{"formula": "Te2SbAsCl2", "sg": "Cm", "xc": "r2SCAN+D3(BJ)", "bulk modulus [GPa]": 24}
{"formula": "NiRhLa2B2N2", "sg": "P-4m2", "xc": "PET-OMat-S (machine-learned potential)", "bulk modulus [GPa]": 155}
{"formula": "CdIn2Se4", "sg": "P-42m", "case": "on the lattice of MgIn2Se4", "xc": "PET-OMat-S (machine-learned potential)", "bulk modulus [GPa]": 32}
{"formula": "NiRh8", "sg": "I4/mmm", "xc": "GFN1-xTB (tight binding)", "bulk modulus [GPa]": 173}
{"formula": "AuCaP", "sg": "I-4m2", "xc": "DFT-r2SCAN", "bulk modulus [GPa]": 80}
{"formula": "CrNaSe2", "sg": "P-3m1", "xc": "DFT (LDA)", "bulk modulus [GPa]": 59}
{"formula": "Nb2WS6", "sg": "P-6m2", "xc": "GFN1-xTB (tight binding)", "remark": "doubtful: it relaxed to a cell whose proportions differ from the given one's by over 8%", "bulk modulus [GPa]": 62}
{"formula": "Li2TlCsBr4", "sg": "I-42m", "xc": "DFT-PBEsol", "bulk modulus [GPa]": 15}